First-principles data

Within PBE, the Ba_Y defect (site 2 of 2) in Y₂Sc₃AlN₆ (P3m1) (25% Ba) (remark: doubtful) is found to have a net spin magnetisation per cell of 0.000 Bohr magnetons and a largest local magnetic moment (spin contribution) of 0.000 Bohr magnetons.
The Fe_Si defect in low kalsilite (KAlSiO₄) (1 in 6) was studied in PBEsol, where its net spin magnetisation per cell equals 3.999 Bohr magnetons and its largest local magnetic moment (spin contribution) equals 3.059 Bohr magnetons.
C substituting for N (next to 2 Al and 2 Ga) in GaAl2N3 (Cmc21) (1 in 18) was studied in SCAN, where its net spin magnetisation per cell equals 1 Bohr magnetons and its largest local magnetic moment (spin contribution) equals 0.323 Bohr magnetons.
Within PBE+D3(BJ), a neutral S vacancy in HfSSe (P-3m1) (24-atom cell) (remark: doubtful: the moment doesn't fit the electron count, so bands are partly filled on this k-mesh) is found to have a net spin magnetisation per cell of 1.627 Bohr magnetons and a largest local magnetic moment (spin contribution) of 0.228 Bohr magnetons.
Se substituting for Cl in CsO3Cl (P21/m) (25% Se) was studied in mBJ, where its net spin magnetisation per cell equals 1 Bohr magnetons and its largest local magnetic moment (spin contribution) equals 0.243 Bohr magnetons.
The neutral Te_W defect in WMoSe₃Te (P3m1) (24-atom cell) was studied in PBE (remark: doubtful), where its net spin magnetisation per cell equals 0.000 Bohr magnetons and its largest local magnetic moment (spin contribution) equals 0.000 Bohr magnetons.
Within HSE06, the C_N defect (next to 4 Ga) in InGa₂N₃ (P6₃mc) (5.56% C) (remark: doubtful) is found to have a net spin magnetisation per cell of 0.000 Bohr magnetons and a largest local magnetic moment (spin contribution) of 0.000 Bohr magnetons.
Within HSE06@PBE, the neutral V_Cl defect in vacancy-ordered double perovskite Cs₂SnCl₆ (Fm3̄m) (36-atom cell) (remark: doubtful) is found to have a net spin magnetisation per cell of 1 Bohr magnetons.
C substituting for N (next to 2 Ge) in NaLiGe2Si2N6 (Cm) (5.56% C) was studied in PBEsol, where its net spin magnetisation per cell equals 1 Bohr magnetons and its largest local magnetic moment (spin contribution) equals 0.233 Bohr magnetons.
The C_N defect (site 3 of 3) in Y₂ScIn₃N₆ (C2) (5.56% C) was studied in WC (remark: doubtful), where its net spin magnetisation per cell equals 0.172 Bohr magnetons and its largest local magnetic moment (spin contribution) equals 0.101 Bohr magnetons.
The neutral Gaᵢ defect in In₂GaN₃ (P3m1) (36-atom cell) was studied in PBEsol (remark: doubtful), where its net spin magnetisation per cell equals 0.005 Bohr magnetons and its largest local magnetic moment (spin contribution) equals 0.000 Bohr magnetons.
The In_Pt defect in a sheet of PtTe₂ (14.3% In) was studied in PBEsol (remark: doubtful), where its net spin magnetisation per cell equals 0.001 Bohr magnetons and its largest local magnetic moment (spin contribution) equals 0.000 Bohr magnetons.
Within r²SCAN, the Cl_O defect in α-Cr₂O₃ (1 in 24) (remark: doubtful) is found to have a net spin magnetisation per cell of 0.136 Bohr magnetons and a largest local magnetic moment (spin contribution) of 2.351 Bohr magnetons.
Within LDA, the Hf_V defect (5-fold site) in NaV₃O₈ (P2₁/m) (16.7% Hf) (remark: doubtful: the moment doesn't fit the electron count, so bands are partly filled on this k-mesh) is found to have a net spin magnetisation per cell of 0.502 Bohr magnetons and a largest local magnetic moment (spin contribution) of 0.267 Bohr magnetons.
A neutral Si vacancy (6-fold site) in GeSi2N4 (Imma) (28-atom cell) was studied in PBEsol (remark: doubtful), where its net spin magnetisation per cell equals 0.350 Bohr magnetons and its largest local magnetic moment (spin contribution) equals 0.057 Bohr magnetons.
Within PBE, the Sb_Ge defect (site 1 of 2) in GeSe₂ (Fdd2) (8.33% Sb) is found to have a net spin magnetisation per cell of 1 Bohr magnetons and a largest local magnetic moment (spin contribution) of 0.140 Bohr magnetons.
Within PBE, the Fe_Ti defect in SrTiO₃ (Pm) (1 in 6) (remark: doubtful) is found to have a net spin magnetisation per cell of 2 Bohr magnetons and a largest local magnetic moment (spin contribution) of 1.709 Bohr magnetons.
Within RPBE, the Sn_As defect (site 1 of 2) in Na₂LiGaAs₂ (Cmce) (1 in 8) (remark: doubtful: the moment doesn't fit the electron count, so bands are partly filled on this k-mesh) is found to have a net spin magnetisation per cell of 0.832 Bohr magnetons and a largest local magnetic moment (spin contribution) of 0.247 Bohr magnetons.
Within PBE+D3(BJ), the Cd_In defect in InS (P6₃/mmc) (1 in 16) (remark: doubtful: the moment doesn't fit the electron count, so bands are partly filled on this k-mesh) is found to have a net spin magnetisation per cell of 0.555 Bohr magnetons and a largest local magnetic moment (spin contribution) of 0.029 Bohr magnetons.
Si substituting for As (site 1 of 3) in In2Ga2PAs3 (R3m) (1 in 12) was studied in PBE (remark: doubtful: the moment doesn't fit the electron count, so bands are partly filled on this k-mesh), where its net spin magnetisation per cell equals 0.635 Bohr magnetons and its largest local magnetic moment (spin contribution) equals 0.078 Bohr magnetons.
The O_F defect in Cs₂PtF₆ (Fm3̄m) (4.17% O) was studied in WC, where its net spin magnetisation per cell equals 1 Bohr magnetons and its largest local magnetic moment (spin contribution) equals 0.506 Bohr magnetons.
Within r²SCAN, Ge substituting for Sc in ScAl3O6 (R3) (1 in 4) is found to have a net spin magnetisation per cell of 1 Bohr magnetons and a largest local magnetic moment (spin contribution) of 0.348 Bohr magnetons.
The neutral V_Li defect in NaLiTaNbO₆ (R3) (40-atom cell) was studied in PBEsol, where its net spin magnetisation per cell equals 0.999 Bohr magnetons and its largest local magnetic moment (spin contribution) equals 0.074 Bohr magnetons.
C substituting for N (next to 4 Ge) in SnGe5N8 (R-3m) (1 in 16) was studied in PBEsol (remark: doubtful), where its net spin magnetisation per cell equals 0.120 Bohr magnetons and its largest local magnetic moment (spin contribution) equals 0.034 Bohr magnetons.
Within PBE, the Sb_S defect in chalcopyrite LiInS₂ (I4̄2d) (6.25% Sb) is found to have a net spin magnetisation per cell of 1 Bohr magnetons and a largest local magnetic moment (spin contribution) of 0.285 Bohr magnetons.
Within PBEsol, a vanadium-on-Ti substitution (site 2 of 2) in ZrTi₃O₈ (C222) (1 in 9) is found to have a net spin magnetisation per cell of 1 Bohr magnetons and a largest local magnetic moment (spin contribution) of 1.029 Bohr magnetons.
The Al_Si defect (site 1 of 5) in GeSi₅N₈ (Pm) (20% Al) was studied in LDA (remark: doubtful), where its net spin magnetisation per cell equals 0.122 Bohr magnetons and its largest local magnetic moment (spin contribution) equals 0.116 Bohr magnetons.
Li substituting for Be in alpha-quartz BeF2 (P3121) (5.56% Li) was studied in WC, where its net spin magnetisation per cell equals 1 Bohr magnetons and its largest local magnetic moment (spin contribution) equals 0.140 Bohr magnetons.
Within HSE06, the neutral V_Te defect in Sn₂SeTe (R3̄m) (28-atom cell) (remark: doubtful) is found to have a net spin magnetisation per cell of 0.000 Bohr magnetons.
Within PBEsol, the Sb_Si defect (site 1 of 2) in GeSi₃O₈ (C2) (1 in 12) is found to have a net spin magnetisation per cell of 1 Bohr magnetons and a largest local magnetic moment (spin contribution) of 0.194 Bohr magnetons.
Within LDA, Bi substituting for Se (site 1 of 2) in Zn3S2Se (P3m1) (1 in 8) (remark: doubtful: the moment doesn't fit the electron count, so bands are partly filled on this k-mesh) is found to have a net spin magnetisation per cell of 0.556 Bohr magnetons and a largest local magnetic moment (spin contribution) of 0.234 Bohr magnetons.
Within revPBE, the Al_Sn defect in a sheet of SnBiSbTe₄ (1 in 4) (remark: doubtful: the moment doesn't fit the electron count, so bands are partly filled on this k-mesh) is found to have a net spin magnetisation per cell of 0.656 Bohr magnetons and a largest local magnetic moment (spin contribution) of 0.180 Bohr magnetons.